DFT results

a-InGaZnO (In:Ga:Zn = 1:4:1), In atom (neighbours O at 2.15, 2.17, 2.18, 2.19 and 2.20 Å; nearest metal Ga at 3.06 Å; 4.1 Å from the defect) at an O vacancy (charge +1; the missing O was bonded to 1 In and 2 Ga; nearest metals In at 1.6 Å, Ga at 2.6 Å, Ga at 3.1 Å, Zn at 3.3 Å and Ga at 3.4 Å); LAK on r2SCAN geometries (remark: a learned potential made the glass; this form is never the stable one in HSE06); site-projected s spin magnetisation (PAW sphere): 0.004 electrons; p-orbital spin population in the atom's PAW sphere: -0.001 electrons; d-orbital spin population in the atom's PAW sphere: 0.001 electrons
amorphous gallium zinc oxide with an atomic Ga:Zn ratio of 5:1, Ga atom (neighbours O at 1.91, 1.95, 2.03 and 2.16 Å; nearest metal Ga at 2.86 Å; 2.02 Å from the defect) with the most spin in its sphere at an O vacancy (charge +1; the missing O was bonded to 2 Ga and 2 Zn; nearest metals Ga at 2.0 Å, Ga at 2.1 Å, Zn at 2.5 Å, Zn at 2.7 Å and Ga at 3.1 Å); r2SCAN (remark: a learned potential made the glass; this form is never the stable one in HSE06); site-projected s spin magnetisation (PAW sphere): 0.193 electrons; p-orbital spin population in the atom's PAW sphere: 0.081 electrons; d-orbital spin population in the atom's PAW sphere: -0.004 electrons